{"formula": "MgCdGe2As4", "sg": "I-4", "case": "Ge antisite on the Mg site (Ge_Mg)", "xc": "HSE06", "transition level ε(2+/+) measured from the VBM [eV]": 0.73, "transition level ε(2+/+) measured down from the CBM [eV]": 0.38, "transition level ε(+/0) measured from the VBM [eV]": 0.86, "transition level ε(+/0) measured down from the CBM [eV]": 0.25}
{"formula": "3C-SiC", "sg": "F-43m", "case": "interstitial B atom (B_i)", "xc": "r2SCAN with HSE06 band edges", "remark": "further charges may be stable", "transition level ε(3+/2+) measured from the VBM [eV]": 1.39, "transition level ε(3+/2+) measured down from the CBM [eV]": 0.84, "transition level ε(2+/+) measured from the VBM [eV]": 1.70, "transition level ε(2+/+) measured down from the CBM [eV]": 0.53, "transition level ε(+/0) measured from the VBM [eV]": 2.19, "transition level ε(+/0) measured down from the CBM [eV]": 0.04}
{"formula": "Ge2SeS", "sg": "Pmc21", "case": "interstitial H atom (H_i)", "xc": "HSE06", "transition level ε(+/-) measured from the VBM [eV]": 0.84, "transition level ε(+/-) measured down from the CBM [eV]": 0.71}
{"formula": "3R-MoSeS", "sg": "R3m", "case": "interstitial H atom (H_i)", "xc": "HSE06", "transition level ε(+/0) measured from the VBM [eV]": 1.03, "transition level ε(+/0) measured down from the CBM [eV]": 0.34, "transition level ε(0/-) measured from the VBM [eV]": 1.18, "transition level ε(0/-) measured down from the CBM [eV]": 0.19}
{"formula": "sinoite (Si2N2O)", "case": "defect pair of a substitutional C impurity at the N site and an O antisite on the N site (C_N–O_N)", "xc": "r²SCAN", "remark": "C_N–O_N(0) is lower with its parts further apart", "transition level ε(+/0) measured from the VBM [eV]": 1.24, "transition level ε(0/2-) measured from the VBM [eV]": 4.52}
{"formula": "copper niobium oxide (CuNb3O8)", "sg": "P21/c", "case": "Cu self-interstitial (Cu_i)", "xc": "DD-RSH-CAM", "remark": "further charges may be stable", "transition level ε(+/0) measured from the VBM [eV]": 2.02, "transition level ε(+/0) measured down from the CBM [eV]": 0.52}
{"formula": "spinel Mg2SiO4", "case": "Mg self-interstitial (Mg_i)", "xc": "r2SCAN with HSE06 band edges", "remark": "further charges may be stable", "transition level ε(2+/+) measured from the VBM [eV]": 5.01, "transition level ε(2+/+) measured down from the CBM [eV]": 1.97}
{"formula": "α-SnS", "sg": "Pnma", "case": "substitutional P impurity at the S site (P_S)", "xc": "HSE06", "transition level ε(0/-) measured from the VBM [eV]": 0.00, "transition level ε(0/-) measured down from the CBM [eV]": 1.18}
{"formula": "two-layer pseudowollastonite (CaSiO3)", "sg": "C2/c", "case": "vacancy on the O sublattice (V_O), Wyckoff site 8f, x = 0.23, y = 0.4, z = 0.39", "xc": "HSE06", "remark": "further charges may be stable", "transition level ε(2+/+) measured from the VBM [eV]": 2.62, "transition level ε(2+/+) measured down from the CBM [eV]": 3.92}
{"formula": "paraguanajuatite (Bi2Se3)", "case": "substitutional O impurity at the Se site (O_Se), direct coordinates 0 0 0.21, Wyckoff symbol 6c", "xc": "HSE06", "remark": "further charges may be stable", "transition level ε(4+/0) measured from the VBM [eV]": 0.04, "transition level ε(4+/0) measured down from the CBM [eV]": 0.82}
{"formula": "Ta2O3(TeO3)2", "sg": "P21/c", "case": "substitutional W impurity at the Ta site (W_Ta), 4e site (0.37, 0.0, 0.6)", "xc": "r2SCAN with HSE06 band edges", "remark": "further charges may be stable", "transition level ε(+/-) measured from the VBM [eV]": 3.70, "transition level ε(+/-) measured down from the CBM [eV]": 0.97, "transition level ε(-/2-) measured from the VBM [eV]": 3.91, "transition level ε(-/2-) measured down from the CBM [eV]": 0.76, "transition level ε(2-/3-) measured from the VBM [eV]": 4.26, "transition level ε(2-/3-) measured down from the CBM [eV]": 0.41}
{"formula": "anatase TiO2", "sg": "I41/amd", "case": "interstitial Pt atom (Pt_i)", "xc": "r2SCAN with HSE06 band edges", "remark": "further charges may be stable", "transition level ε(5+/4+) measured from the VBM [eV]": 0.54}